Simulation summary

optB88-vdW//rev-vdW-DF2 run on CH₃CH(CH₃)NCHCHNC(CH₂)CH₃(ads) on NiSi(111) with Ni/Si termination (remark: the same calculation in rev-vdW-DF2 missed its lab check) finished: adsorption energy (negative if bound) = -4.27 eV, formation energy (against CH4(g), NH3(g) and H2(g)) = 5.21 eV
transition-state theory on HSE06-D3(BJ)//r2SCAN+rVV10 run on amorphous HfO₂ with 6.7×10¹⁴ OH/cm², reaction O-H* + HfCp2Cl2 → O-Hf(C5H5)Cl2* + CpH (HfCp2Cl2 = dichlorobis(cyclopentadienyl)hafnium) at a full inhibitor layer of aniline (bound by aniline + OH* → C6H6N* + H2O; 4.2 per nm²), less one molecule per cell,, 1.19 nm² surface unit cell, gas-phase pressure of 10 Pa (remark: not checked against measurements; from a constrained structure, not a true saddle; one patch of a glass that a learned potential made; other bonds change too; with estimated vibrations) finished: log10 of the net rate per site in s⁻¹, ignoring competing reactions (150 °C) = -21.3, log10 of the net rate per site in s⁻¹, ignoring competing reactions (250 °C) = -17.6, log10 of the net rate per site in s⁻¹, ignoring competing reactions (350 °C) = -15.2
optB88-vdW//rev-vdW-DF2 run on Br atom transfer from adsorbed WBr₂ to the Si-terminated (112) surface of tetragonal WSi₂, leaving WBr* (remark: the same calculation in rev-vdW-DF2 missed its lab check) finished: activation barrier from the adsorbed reactant = 0.37 eV
r2SCAN + spin-orbit coupling run on HfRhSn in #189, r²SCAN geometry finished: product ρλ of resistivity and mean free path (constant mean free path, along a) = 344 ×10⁻¹⁶ Ω m², product ρλ of resistivity and mean free path (constant mean free path, along c) = 10.4 ×10⁻¹⁶ Ω m², product ρλ of resistivity and mean free path (constant mean free path, from the conductivity's mean over directions) = 29.4 ×10⁻¹⁶ Ω m²
DD-PBE0 on r2SCAN+rVV10 geometries run on NaCl-type MgO–CaO superlattice with (110) orientation, P4/mmm phase, 1/1 cation-layer periodicity, no external stress (remark: not checked against measurements) finished: calculated band gap = 5.93 eV
RPBE on r2SCAN+rVV10 geometries run on single Na atom on unsupported single-vacancy (SV) graphene, one C removed and the 3 vacancy-edge atoms exchanged for N (remark: not checked against measurements) finished: barrier to pass through the sheet from where it lands = 4.41 eV
rev-vdW-DF2 run on Ru(C2H5)Cp(CO) adsorbed on Ru(10-15) finished: Ru-H bond length within the adsorbate = 1.95 Å, C-O bond length within the adsorbate = 1.20 Å
HSE06//r2SCAN+rVV10 run on diamond(100)(2×1) + 11.9 H/nm², adsorbed on the bare symmetric-dimer surface, reaction H(g) → H(surface), 1.01 nm² slab cell (remark: r2SCAN+rVV10 missed its lab check on metals; r2SCAN+rVV10's magnetism here may be an artefact) finished: mean reaction energy (from zero up to this coverage) = -4.33 eV
transition-state theory on rev-vdW-DF2//r2SCAN+rVV10 run on amorphous SiO2 with 4.1 OH per nm², reaction O-[C3H9Si]* + Hf(MeCp)2Me2 → O-Hf(MeCp)2Me* + [C3H9Si]Me (Hf(MeCp)2Me2 = dimethylbis(methylcyclopentadienyl)hafnium) at a full inhibitor layer of (dimethylamino)trimethylsilane (bound by SiMe3(NMe2) + H* → SiC3H9* + C2H7N; 2.8 per nm²), 1.45 nm² cell, gas at 10 Pa (remark: not checked against measurements; a higher saddle may lie on the way; one patch of a glass that a learned potential made; the slab has a lower form; with estimated vibrations) finished: log10 of the net rate per site in s⁻¹, ignoring competing reactions (150 °C) = -33.8, log10 of the net rate per site in s⁻¹, ignoring competing reactions (250 °C) = -27.8, log10 of the net rate per site in s⁻¹, ignoring competing reactions (350 °C) = -23.7
DFT (PBEsol) run on tungsten in #229, interstitial chlorine atom at the 1/2⟨111⟩ screw dislocation, slip vector 1/2⟨111⟩, line sense along ⟨111⟩, one defect per 8.2 Å of dislocation length finished: distance from Cl to its nearest atom (at the core) = 2.25 Å, Löwdin charge of Cl (at the core) = 0.61 e, distance of its best site from the core's centre = 1.4 Å, excess Voronoi volume of its best site in the clean core = 2.8 %
rev-vdW-DF2 run on Si occupying a single Ir vacancy 3.5 Å below the IrSi(011) surface with Si termination, c > a > b cell setting (remark: a whole plane shifted sideways, so it may depend on the slab's size) finished: height of Si above the clean surface's top atoms = -3.26 Å, displacement of Si from the lattice site = 0.27 Å, distance from Si to the nearest Ir = 2.49 Å, distance from Si to the nearest Si = 2.52 Å, Bader charge of Si = 0.61 e, largest displacement of a host atom = 0.50 Å
rev-vdW-DF2//r2SCAN+rVV10 run on Mo(110) with 3.6×10¹⁴ cm⁻² Cl adsorbed on the terrace, etch step *MoO2 + *Cl → MoO2Cl(g) (the Mo is an adatom, and takes Cl from the terrace), 1.12 nm² slab cell (remark: not checked against measurements; the open-shell product is less sure) finished: reaction energy (to the separated products) = 5.71 eV, desorption energy of the gaseous product = 5.31 eV, desorption energy of the gaseous product (from its lowest adsorbed form found) = 5.55 eV
rev-vdW-DF2 run on one B atom replacing one Si atom 4.2 Å under the Si-terminated (10-12) face of TaSi₂ finished: height of B above the clean surface's top atoms = -4.15 Å, displacement of B from the lattice site = 0.02 Å, distance from B to the nearest Ta = 2.44 Å, distance from B to the nearest Si = 2.44 Å, Bader charge of B = -0.73 e, largest displacement of a host atom = 0.15 Å
r2SCAN meta-GGA run on amorphous In2O3, In atom (bonded to 5 O; to 6 O without the defect; 2.56 Å from the defect) at interstitial H (charge -1; as a hydroxyl; nearest metals In at 2.6 Å, In at 2.6 Å, In at 2.8 Å, In at 2.9 Å and In at 3.0 Å) (remark: such values missed their lab check, which had only other elements; a learned potential made the glass; it may ionize in a larger cell; metals trap two of the electrons, and in HSE06 such forms are almost never as stable as charge +1; includes a lasting rearrangement of the glass) finished: quadrupole coupling C_Q of ¹¹⁵In = -203 MHz, field-gradient asymmetry η = 0.76
scalar-relativistic r2SCAN run on pair of neutral Ne and Pt atoms in vacuum, lowest-lying state found, unrestricted orbitals finished: net number of unpaired spins (1.4 Å apart) = 0.00, net number of unpaired spins (1.5 Å apart) = 0.00, net number of unpaired spins (1.6 Å apart) = 0.00, net number of unpaired spins (1.8 Å apart) = 0.00, net number of unpaired spins (2 Å apart) = 2, net number of unpaired spins (2.2 Å apart) = 2
optB88-vdW//r2SCAN+rVV10 run on amorphous TiO2 with 4.1 OH per nm², TiCl4 adsorbed on a full inhibitor layer of acetic acid (bound by AcOH + OH* → C2H3O2* + H2O; 4.1 per nm²), less one molecule per cell,, 1.46 nm² cell (remark: not checked against measurements; one patch of a glass that a learned potential made) finished: molecular adsorption energy (negative if bound) = -0.83 eV